DFT results

When an Al atom occupying a P lattice site (site 1 of 5) in monoclinic beryllium diphosphide (C2/c) (1 out of 16) is calculated with vdW-DF2, the cell spin magnetic moment is 0.002 Bohr magnetons and the maximum local spin moment is 0.000 Bohr magnetons. When Fe substituting for Al (site 4 of 4) in In2Al4N3P3 (P3m1) (1 in 12) is calculated with r2SCAN+rVV10 (remark: doubtful: the moment doesn't fit the electron count, so bands are partly filled on this k-mesh), the cell spin magnetic moment is 4.875 Bohr magnetons and the maximum local spin moment is 3.424 Bohr magnetons. When neutral H in an interstitial position in elpasolite BiCs₂F₆Na (Fm3̄m) (supercell of 30 atoms) is calculated with DFT-PBEsol, the cell spin magnetic moment is 1 Bohr magnetons and the maximum local spin moment is 0.280 Bohr magnetons. When a F atom occupying an O lattice site (next to 1 B and 1 P) in stillwellite-type barium borophosphate (1 out of 15) is calculated with DFT-PBEsol, the cell spin magnetic moment is 1 Bohr magnetons and the maximum local spin moment is 0.137 Bohr magnetons. When a N atom occupying a S lattice site in monoclinic Cu₂MgS₂Se₂Si (C2) (1 out of 8) is calculated with DFT (r2SCAN) (remark: doubtful), the cell spin magnetic moment is 0.078 Bohr magnetons and the maximum local spin moment is 0.021 Bohr magnetons. We ran MS1 on a neutral Ba monovacancy in monoclinic barium pentatitanate (P2₁/c) (supercell of 68 atoms) (remark: doubtful) and found that its cell spin magnetic moment is 2 Bohr magnetons. We ran r2SCAN+rVV10 on Sb substituting for Se in Ga3AlSeTe5 (Cm) (1 in 5) and found that its cell spin magnetic moment is 1 Bohr magnetons and its maximum local spin moment is 0.346 Bohr magnetons. When a Cl atom occupying an O lattice site (6-fold site) in tetragonal Na₄NpO₅ (I4/m) (1 out of 15) is calculated with MVS, the cell spin magnetic moment is 4 Bohr magnetons and the maximum local spin moment is 1.731 Bohr magnetons. We ran rVV10 on an Au atom occupying a B lattice site (site 1 of 2) in hexagonal boron nitride (P6̄m2) (12.5% Au substitution) (remark: doubtful) and found that its cell spin magnetic moment is 0.389 Bohr magnetons and its maximum local spin moment is 0.086 Bohr magnetons. We ran r2SCAN+D3(BJ)-ATM on a Sr atom occupying a W lattice site in wolframite-type magnesium tungsten oxide (1 out of 8) and found that its cell spin magnetic moment is 4 Bohr magnetons and its maximum local spin moment is 0.836 Bohr magnetons. When Au substituting for Ti in LiNbO3-type MgTiO3 (R3c) (1 in 8) is calculated with LDA+U, the cell spin magnetic moment is 0.998 Bohr magnetons and the maximum local spin moment is 0.362 Bohr magnetons. When a neutral Sc monovacancy (site 1 of 4) in trigonal InN₆Sc₄Y (P3m1) (supercell of 36 atoms) is calculated with DFT-PBEsol (remark: doubtful: the moment doesn't fit the electron count, so bands are partly filled on this k-mesh), the cell spin magnetic moment is 1.839 Bohr magnetons and the maximum local spin moment is 0.364 Bohr magnetons.